trigonal aluminum gallium nitride AlGaN$_{2}$ (P3m1, #156) (12% unlike-species pairs, P3m1 ordering) was studied in WC (remark: doubtful: it includes the strain energy of another functional's geometry), where its E − E(P3m1 order, 25% unlike pairs) equals -0.302 meV atom⁻¹.